With rev-vdW-DF2 with HSE06 band edges, we obtain for an Au-for-Al substitution (Au_Al) in AlAs (aluminum arsenide) (each chemical potential set to the energy per atom of the pure element) (remark: not checked against measurements) a defect formation enthalpy with the Fermi energy at midgap of 2.65 eV and a thermodynamically stable charge state at E_F = E_VBM + E_g/2 of -1 e.
With r2SCAN with HSE06 band edges, we obtain for interstitial Na in rutile TiO2 in P42/mnm (with the pure elements as reservoirs) (remark: a lower state may be missing; not checked against measurements) a defect formation enthalpy with the Fermi energy at midgap of -0.26 eV and a thermodynamically stable charge state at E_F = E_VBM + E_g/2 of 1 e.
With r2SCAN with HSE06 band edges, we obtain for an interstitial As atom (As_i) in rutile tin dioxide (each chemical potential set to the energy per atom of the pure element) (remark: a lower state may be missing; an unsure finite-size correction; the guest may have taken a host atom's site; not checked against measurements) a defect formation enthalpy with the Fermi energy at midgap of 1.48 eV and a thermodynamically stable charge state at E_F = E_VBM + E_g/2 of 3 e.
With HSE06, we obtain for Te on S's site in 2H-WS2 in P63/mmc (with the pure elements as reservoirs) (remark: not checked against measurements) a defect formation enthalpy with the Fermi energy at midgap of 1.43 eV, a thermodynamically stable charge state at E_F = E_VBM + E_g/2 of 0.00 e and a defect formation energy ΔH_D,q (q = 0, E_F = E_V) of 1.43 eV.